According to r2SCAN, Ce3In (Pm-3m) has a mean atoms-in-molecules (AIM) charge on Ce of 0.55 e and a mean atoms-in-molecules (AIM) charge on In of -1.64 e.

According to r2SCAN, Ca12Au6Al (Im-3) has a mean atoms-in-molecules (AIM) charge on Ca of 1.25 e, a mean atoms-in-molecules (AIM) charge on Au of -1.91 e and a mean atoms-in-molecules (AIM) charge on Al of -3.56 e.

At the r2SCAN level, Pt5GaSn (P4/mmm) shows a mean atoms-in-molecules (AIM) charge on Pt of -0.43 e, a mean atoms-in-molecules (AIM) charge on Ga of 0.88 e and a mean atoms-in-molecules (AIM) charge on Sn of 1.29 e.

According to r2SCAN+rVV10, C13H16N4O3 (P-1) has a mean atoms-in-molecules (AIM) charge on C of 0.45 e, a mean atoms-in-molecules (AIM) charge on H of 0.13 e, a mean atoms-in-molecules (AIM) charge on O of -1.20 e and a mean atoms-in-molecules (AIM) charge on N of -1.07 e.

According to r2SCAN+rVV10, Ca2AgBi (P4/mmm) has a mean atoms-in-molecules (AIM) charge on Ca of 1.35 e, a mean atoms-in-molecules (AIM) charge on Ag of -1.11 e and a mean atoms-in-molecules (AIM) charge on Bi of -1.58 e.

At the r2SCAN level, Nd2W2O9 (P21/c) shows a mean atoms-in-molecules (AIM) charge on Nd of 2.31 e, a mean atoms-in-molecules (AIM) charge on W of 3.11 e and a mean atoms-in-molecules (AIM) charge on O of -1.20 e.

At the r2SCAN level, LaAuAl (Imm2) shows a mean atoms-in-molecules (AIM) charge on La of 1.48 e, a mean atoms-in-molecules (AIM) charge on Au of -2.10 e and a mean atoms-in-molecules (AIM) charge on Al of 0.61 e.

According to r2SCAN+rVV10, C7H14Cl2O3 (Pmn2_1) has a mean atoms-in-molecules (AIM) charge on C of 0.44 e, a mean atoms-in-molecules (AIM) charge on H of 0.06 e, a mean atoms-in-molecules (AIM) charge on O of -1.13 e and a mean atoms-in-molecules (AIM) charge on Cl of -0.25 e.

At the r2SCAN level, ZrRuZn2 (Pmmn) shows a mean atoms-in-molecules (AIM) charge on Zr of 1.51 e, a mean atoms-in-molecules (AIM) charge on Ru of -1.13 e and a mean atoms-in-molecules (AIM) charge on Zn of -0.19 e.

According to r2SCAN, Cu(O2)(SeO3) (P2_1/c) has a mean atoms-in-molecules (AIM) charge on Cu of 1.24 e, a mean atoms-in-molecules (AIM) charge on Se of 2.07 e and a mean atoms-in-molecules (AIM) charge on O of -0.66 e.

At the r2SCAN level, NbPd8 (I4/mmm) shows a mean atoms-in-molecules (AIM) charge on Nb of 1.61 e and a mean atoms-in-molecules (AIM) charge on Pd of -0.20 e.

At the r2SCAN level, VRu3Si2 (P4/mmm) shows a mean atoms-in-molecules (AIM) charge on V of 1.11 e, a mean atoms-in-molecules (AIM) charge on Ru of -0.87 e and a mean atoms-in-molecules (AIM) charge on Si of 0.76 e.

At the r2SCAN+rVV10 level, BaMgBiSb (I4/mmm) shows a mean atoms-in-molecules (AIM) charge on Ba of 1.28 e, a mean atoms-in-molecules (AIM) charge on Mg of 1.51 e, a mean atoms-in-molecules (AIM) charge on Bi of -2.17 e and a mean atoms-in-molecules (AIM) charge on Sb of -0.62 e.

At the r2SCAN level, YbFeNiGe2 (I-4m2) shows a mean atoms-in-molecules (AIM) charge on Yb of 1.46 e, a mean atoms-in-molecules (AIM) charge on Fe of 0.19 e, a mean atoms-in-molecules (AIM) charge on Ni of -0.33 e and a mean atoms-in-molecules (AIM) charge on Ge of -0.66 e.

At the r2SCAN level, CaAuZn2Sn (I4mm) shows a mean atoms-in-molecules (AIM) charge on Ca of 1.45 e, a mean atoms-in-molecules (AIM) charge on Au of -1.21 e, a mean atoms-in-molecules (AIM) charge on Zn of 0.16 e and a mean atoms-in-molecules (AIM) charge on Sn of -0.55 e.

According to r2SCAN+U, Y2NiTiO6 (R3) has a mean atoms-in-molecules (AIM) charge on Y of 2.24 e, a mean atoms-in-molecules (AIM) charge on Ni of 1.33 e, a mean atoms-in-molecules (AIM) charge on Ti of 2.35 e and a mean atoms-in-molecules (AIM) charge on O of -1.36 e.

At the r2SCAN+rVV10 level, La5Ge2Sb2 (Cmce) shows a mean atoms-in-molecules (AIM) charge on La of 1.38 e, a mean atoms-in-molecules (AIM) charge on Ge of -1.77 e and a mean atoms-in-molecules (AIM) charge on Sb of -1.68 e.

According to r2SCAN, SrLaRh2Al4 (Amm2) has a mean atoms-in-molecules (AIM) charge on Sr of 1.31 e, a mean atoms-in-molecules (AIM) charge on La of 1.38 e, a mean atoms-in-molecules (AIM) charge on Rh of -3.39 e and a mean atoms-in-molecules (AIM) charge on Al of 1.02 e.

According to r2SCAN, NiRh2Ir (Pmmm) has a mean atoms-in-molecules (AIM) charge on Ni of 0.23 e, a mean atoms-in-molecules (AIM) charge on Rh of -0.03 e and a mean atoms-in-molecules (AIM) charge on Ir of -0.16 e.

At the r2SCAN level, BaMgSi (Pnma) shows a mean atoms-in-molecules (AIM) charge on Ba of 1.14 e, a mean atoms-in-molecules (AIM) charge on Mg of 1.41 e and a mean atoms-in-molecules (AIM) charge on Si of -2.55 e.

At the r2SCAN level, Sc6C2SeS3 (C2/m) shows a mean atoms-in-molecules (AIM) charge on Sc of 1.71 e, a mean atoms-in-molecules (AIM) charge on C of -2.25 e, a mean atoms-in-molecules (AIM) charge on Se of -1.38 e and a mean atoms-in-molecules (AIM) charge on S of -1.46 e.

According to r2SCAN, CaYRh2 (P4/mmm) has a mean atoms-in-molecules (AIM) charge on Ca of 1.27 e, a mean atoms-in-molecules (AIM) charge on Y of 1.59 e and a mean atoms-in-molecules (AIM) charge on Rh of -1.43 e.

At the r2SCAN level, AgAu4Bi (P6/mmm) shows a mean atoms-in-molecules (AIM) charge on Ag of 0.25 e, a mean atoms-in-molecules (AIM) charge on Au of -0.25 e and a mean atoms-in-molecules (AIM) charge on Bi of 0.73 e.

According to r2SCAN+U, Ba3Ti2TaO9 (P-3m1) has a mean atoms-in-molecules (AIM) charge on Ba of 1.57 e, a mean atoms-in-molecules (AIM) charge on Ti of 2.24 e, a mean atoms-in-molecules (AIM) charge on Ta of 2.92 e and a mean atoms-in-molecules (AIM) charge on O of -1.35 e.

According to r2SCAN, SRO (Cmcm) has a mean atoms-in-molecules (AIM) charge on Sr of 1.59 e, a mean atoms-in-molecules (AIM) charge on Ru of 1.79 e and a mean atoms-in-molecules (AIM) charge on O of -1.13 e.

According to r2SCAN, CaZrFe2Si2C (Cm) has a mean atoms-in-molecules (AIM) charge on Ca of 1.35 e, a mean atoms-in-molecules (AIM) charge on Zr of 1.71 e, a mean atoms-in-molecules (AIM) charge on Fe of -0.12 e, a mean atoms-in-molecules (AIM) charge on Si of -0.67 e and a mean atoms-in-molecules (AIM) charge on C of -1.48 e.

At the r2SCAN level, D023 MgAg3 (I4/mmm) shows a mean atoms-in-molecules (AIM) charge on Mg of 1.57 e and a mean atoms-in-molecules (AIM) charge on Ag of -0.52 e.

At the r2SCAN level, BaMnPdAs2 (I-4m2) shows a mean atoms-in-molecules (AIM) charge on Ba of 1.34 e, a mean atoms-in-molecules (AIM) charge on Mn of 0.85 e, a mean atoms-in-molecules (AIM) charge on Pd of -0.38 e and a mean atoms-in-molecules (AIM) charge on As of -0.91 e.

At the r2SCAN+U level, Cs2CeBr5 (Pnma) shows a mean atoms-in-molecules (AIM) charge on Cs of 0.85 e, a mean atoms-in-molecules (AIM) charge on Ce of 2.02 e and a mean atoms-in-molecules (AIM) charge on Br of -0.74 e.

According to r2SCAN+rVV10, ScIBr3 (P-1) has a mean atoms-in-molecules (AIM) charge on Sc of 1.91 e, a mean atoms-in-molecules (AIM) charge on I of 0.02 e and a mean atoms-in-molecules (AIM) charge on Br of -0.64 e.

According to r2SCAN, NbVC2 (R-3m) has a mean atoms-in-molecules (AIM) charge on Nb of 1.86 e, a mean atoms-in-molecules (AIM) charge on V of 1.60 e and a mean atoms-in-molecules (AIM) charge on C of -1.73 e.

At the r2SCAN+U+rVV10 level, Cs2CuBr2Cl2 (Cmce) shows a mean atoms-in-molecules (AIM) charge on Cs of 0.85 e, a mean atoms-in-molecules (AIM) charge on Cu of 0.92 e, a mean atoms-in-molecules (AIM) charge on Br of -0.65 e and a mean atoms-in-molecules (AIM) charge on Cl of -0.67 e.